[r2SCAN+rVV10] Al₂Sn₃N₄ (space group P3m1, #156) (remark: the magnetic order is undecided): maximum local moment m_max = 0.06 μB, saturation magnetic polarisation J_s = 0.00 T, magnitude of the spin polarisation P at the Fermi energy = 7 %
[DFT-r2SCAN] Mn₃PtSi₄ (space group R3, #146) (remark: the magnetic order is undecided): maximum local moment m_max = 2.30 μB, saturation magnetic polarisation J_s = 0.73 T, magnitude of the spin polarisation P at the Fermi energy = 28 %, energy of the lowest non-ferromagnetic order relative to the ferromagnetic state = 1 meV per magnetic atom
[r2SCAN+U] LaNiInRuO6 (space group R3): maximum local moment m_max = 1.66 μB, saturation magnetic polarisation J_s = 0.00 T, energy of the lowest non-ferromagnetic order relative to the ferromagnetic state = -38 meV per magnetic atom
[r2SCAN+rVV10] Mn₃Al₂SiO₁₀(OH)₂ (space group P2/m, #10): maximum local moment m_max = 2.37 μB, saturation magnetic polarisation J_s = 0.00 T, energy of the lowest non-ferromagnetic order relative to the ferromagnetic state = -41.5 meV per magnetic atom
[r2SCAN+U+rVV10] FeScSb2O6 (space group P-1): maximum local moment m_max = 3.97 μB, saturation magnetic polarisation J_s = 0.00 T, energy of the lowest non-ferromagnetic order relative to the ferromagnetic state = -6 meV per magnetic atom
[DFT-r2SCAN] FeCo4Ga (space group C2/m): maximum local moment m_max = 3.01 μB, saturation magnetic polarisation J_s = 1.67 T, magnitude of the spin polarisation P at the Fermi energy = 57 %, energy of the lowest non-ferromagnetic order relative to the ferromagnetic state = 52 meV per magnetic atom
[r2SCAN+rVV10] Bi₄Fe₂O₉ (space group C2, #5): maximum local moment m_max = 3.57 μB, saturation magnetic polarisation J_s = 0.00 T, energy of the lowest non-ferromagnetic order relative to the ferromagnetic state = -310 meV per magnetic atom
[DFT-r2SCAN] Li10Rh2H7 (space group P-3m1) (remark: the magnetic order is undecided): maximum local moment m_max = 0.25 μB, energy of the lowest non-ferromagnetic order relative to the ferromagnetic state = -0.7 meV per magnetic atom
[r2SCAN+U] spinel cobalt ferrite (space group Fd3̄m, #227): maximum local moment m_max = 4.00 μB, saturation magnetic polarisation J_s = 1.08 T, energy of the lowest non-ferromagnetic order relative to the ferromagnetic state = -93 meV per magnetic atom [experiment: saturation magnetisation = 0.534 T (spinel, 298 K)]
[r2SCAN+U] Fe₉Ti₃O₁₆ (space group C2, #5): maximum local moment m_max = 3.93 μB, saturation magnetic polarisation J_s = 1.06 T, energy of the lowest non-ferromagnetic order relative to the ferromagnetic state = -61 meV per magnetic atom
[r2SCAN+rVV10] Cu₃VO₆ (space group P1̄, #2): maximum local moment m_max = 0.84 μB, saturation magnetic polarisation J_s = 0.00 T
[DFT-r2SCAN] Ru₃O₈ (space group P2₁/c, #14): maximum local moment m_max = 0.74 μB, saturation magnetic polarisation J_s = 0.00 T
[DFT-r2SCAN] Sc₃Ru₄Zn₅ (space group P3̄m1, #164) (remark: the magnetic order is undecided): maximum local moment m_max = 0.18 μB, saturation magnetic polarisation J_s = 0.03 T, magnitude of the spin polarisation P at the Fermi energy = 10 %, energy of the lowest non-ferromagnetic order relative to the ferromagnetic state = 1 meV per magnetic atom
[DFT-r2SCAN] Sc₂Re (space group R3̄m, #166): maximum local moment m_max = 0.34 μB, saturation magnetic polarisation J_s = 0.17 T, magnitude of the spin polarisation P at the Fermi energy = 6 %, energy of the lowest non-ferromagnetic order relative to the ferromagnetic state = 5 meV per magnetic atom
[r2SCAN+rVV10] Ni₂GeS₄ (space group Pnma, #62): maximum local moment m_max = 1.37 μB, saturation magnetic polarisation J_s = 0.00 T, energy of the lowest non-ferromagnetic order relative to the ferromagnetic state = -68.2 meV per magnetic atom
[DFT-r2SCAN] Ti₃Nb₅S₁₂ (space group P321, #150) (remark: the magnetic order is undecided): maximum local moment m_max = 0.64 μB, saturation magnetic polarisation J_s = 0.05 T, magnitude of the spin polarisation P at the Fermi energy = 59 %, energy of the lowest non-ferromagnetic order relative to the ferromagnetic state = 0.0 meV per magnetic atom